TaNbN2 (tantalum niobium nitride) in P-3m1 / DFT (PBE) / electronic DOS in a window of about ±0.4 eV centered on the Fermi energy: 0.184 states/eV per atom
hexagonal close-packed elemental cadmium, with +2% equibiaxial strain applied parallel to (0001) / DFT (PBE) / electronic DOS in a window of about ±0.4 eV centered on the Fermi energy: 0.322 states/eV per atom
HfVO4 (hafnium vanadium oxide) in I4_1md / DFT (r2SCAN) / electronic DOS in a window of about ±0.4 eV centered on the Fermi energy: 0.263 states/eV per atom / degree of spin polarisation around EF: 99.94 % / largest atomic spin magnetic moment: 1.041 μB
KNaAu4 in P63mc / DFT (PBEsol) / electronic DOS in a window of about ±0.4 eV centered on the Fermi energy: 0.241 states/eV per atom
Mg2AgZn in Fm-3m, neutral Mg-on-Zn antisite, 32-atom cell / PBE+D3(BJ) / electronic DOS in a window of about ±0.4 eV centered on the Fermi energy: 0.282 states/eV per atom
Ru3Ga4 intermetallic in C2/m, with -0.5% equibiaxial strain applied parallel to (100) / PW91 / electronic DOS in a window of about ±0.4 eV centered on the Fermi energy: 0.718 states/eV per atom
Ga4In2P3Sb3 in Pmm2, neutral interstitial O atom, periodic cell with 24 atoms / DFT (r2SCAN) / electronic DOS in a window of about ±0.4 eV centered on the Fermi energy: 0.027 states/eV per atom
TaWSe4 (tantalum tungsten selenide) in P-6m2, I incorporated on the Se sublattice (next to 3 Ta), 1 out of 16 / rev-vdW-DF2 / electronic DOS in a window of about ±0.4 eV centered on the Fermi energy: 0.264 states/eV per atom